{"formula": "MnSi2O6", "sg": "P42/mnm", "xc": "r²SCAN+U", "bulk modulus [GPa]": 288}
{"formula": "Nd2O2S", "sg": "P-3m1", "xc": "r²SCAN+rVV10", "bulk modulus [GPa]": 119}
{"formula": "Au3NiY4", "sg": "Pmm2, No. 25", "xc": "r²SCAN", "bulk modulus [GPa]": 88}
{"formula": "Mn2O6Tm", "sg": "P-31m, No. 162", "xc": "r²SCAN", "bulk modulus [GPa]": 183}